First-principles data

Mn at the Σ19 (116)[1-10] symmetric tilt grain boundary in bcc Mo, substituting for Mo 1.9 Å from the boundary plane, one solute atom per 0.61 nm² by r²SCAN (remark: this method missed its lab check) => segregation energy from a substitutional site in bulk Mo (negative if bound) -0.23 eV